{"compound": "gas-phase dissociation TaCl(OMe) → TaCl + OCH3", "method": "CCSD(T)//ωB97X-D3(BJ)", "remark": "not checked against measurements; a ground state's spin is unsure", "BDE at 0 K [eV]": 5.45}
{"compound": "cleavage of the GaCl2(PH3)–Cl bond in gas-phase GaCl3(PH3)", "method": "CCSD(T)//ωB97X-D3(BJ)", "remark": "not checked against measurements", "BDE at 0 K [eV]": 4.39}
{"compound": "cleavage of the SiCl(OH)–Cl bond in gas-phase SiCl2(OH)", "method": "PBE0-D3(BJ)//ωB97X-D3(BJ)", "remark": "not checked against measurements", "BDE at 0 K [eV]": 2.87}
{"compound": "cleavage of the CCl3–F bond in gas-phase CFCl3", "method": "ωB97M-V//ωB97X-D3(BJ)", "remark": "not checked against measurements", "BDE at 0 K [eV]": 4.54}
{"compound": "the gas-phase dissociation LaBr2(NH2) → LaBr(NH2) + Br", "method": "ωB97M-V//ωB97X-D3(BJ)", "remark": "not checked against measurements", "BDE at 0 K [eV]": 4.78}
{"compound": "the gas-phase dissociation InH(NEtMe) → In(NEtMe) + H", "method": "PBE0-D3(BJ)//ωB97X-D3(BJ)", "remark": "not checked against measurements", "BDE at 0 K [eV]": 1.05}
{"compound": "cleavage of the HfF3(CO)–F bond in gas-phase HfF4(CO)", "method": "PBE0-D3(BJ)//ωB97X-D3(BJ)", "remark": "not checked against measurements", "BDE at 0 K [eV]": 6.23}
{"compound": "gas-phase dissociation SeMeCl → SeCl + CH3", "method": "B2GP-PLYP-D3(BJ)//ωB97X-D3(BJ)", "remark": "not checked against measurements", "BDE at 0 K [eV]": 2.53}
{"compound": "the gas-phase dissociation n-C5H12 → CH3CH2CHCH2CH3 + H", "system": "parent molecule: pentane", "method": "CCSD(T)//ωB97X-D3(BJ)", "remark": "not checked against measurements", "BDE at 0 K [eV]": 4.19}
{"compound": "the gas-phase dissociation WCl4 → WCl3 + Cl", "method": "r2SCAN-D4//ωB97X-D3(BJ)", "remark": "not checked against measurements", "BDE at 0 K [eV]": 4.02}
{"compound": "gas-phase dissociation AlEt2Cl → AlEtCl + C2H5", "method": "ωB97M-V//ωB97X-D3(BJ)", "remark": "not checked against measurements", "BDE at 0 K [eV]": 3.34}
{"compound": "the gas-phase dissociation 2-C5F8 → CF3CCCF2 + CF3", "system": "parent molecule: octafluoro-2-pentyne", "method": "r2SCAN-D4//ωB97X-D3(BJ)", "remark": "not checked against measurements", "BDE at 0 K [eV]": 3.11}
{"compound": "cleavage of the MoF3Cl–F bond in gas-phase MoF4Cl", "method": "r2SCAN-D4//ωB97X-D3(BJ)", "remark": "not checked against measurements", "BDE at 0 K [eV]": 4.19}
{"compound": "gas-phase dissociation Al(iBu) → Al + iBu", "method": "B2GP-PLYP-D3(BJ)//ωB97X-D3(BJ)", "remark": "not checked against measurements", "BDE at 0 K [eV]": 2.76}
{"compound": "bond scission in a free IrCl(NH2) molecule to form IrCl and NH2", "method": "ωB97M-V//ωB97X-D3(BJ)", "remark": "not checked against measurements; a ground state's spin is unsure", "BDE at 0 K [eV]": 3.37}
{"compound": "gas-phase dissociation GaCl(OiPr) → GaCl + OiPr", "method": "CCSD(T)//ωB97X-D3(BJ)", "remark": "not checked against measurements", "BDE at 0 K [eV]": 1.62}
{"compound": "symmetric cleavage of the isolated [TaF5]2 dimer into two neutral TaF5 units", "method": "PBE0-D3(BJ)//ωB97X-D3(BJ)", "remark": "not checked against measurements", "BDE at 0 K [eV]": 0.98}
{"compound": "the gas-phase dissociation AlMe2(nBu) → AlMe(nBu) + CH3", "method": "CCSD(T)//ωB97X-D3(BJ)", "remark": "not checked against measurements", "BDE at 0 K [eV]": 3.55}
{"compound": "gas-phase dissociation Se(SiMe3)F → Se(SiMe3) + F", "method": "CCSD(T)//ωB97X-D3(BJ)", "remark": "not checked against measurements", "BDE at 0 K [eV]": 3.32}
{"compound": "gas-phase dissociation Si(nBu)F2 → SiF2 + nBu", "method": "B2GP-PLYP-D3(BJ)//ωB97X-D3(BJ)", "remark": "not checked against measurements", "BDE at 0 K [eV]": 1.67}
{"compound": "cleavage of the HCN–H bond in gas-phase H2CN", "system": "parent molecule: methaniminyl radical", "method": "ωB97M-V//ωB97X-D3(BJ)", "remark": "not checked against measurements", "BDE at 0 K [eV]": 1.14}
{"compound": "gas-phase dissociation TaF4(OtBu) → TaF4 + OtBu", "method": "r2SCAN-D4//ωB97X-D3(BJ)", "remark": "not checked against measurements", "BDE at 0 K [eV]": 4.71}
{"compound": "the gas-phase dissociation GaH(NMe3) → Ga(NMe3) + H", "method": "PBE0-D3(BJ)//ωB97X-D3(BJ)", "remark": "not checked against measurements", "BDE at 0 K [eV]": 2.75}
{"compound": "the gas-phase dissociation LaCl3(C2H4) → LaCl2(C2H4) + Cl", "method": "ωB97M-V//ωB97X-D3(BJ)", "remark": "not checked against measurements", "BDE at 0 K [eV]": 4.82}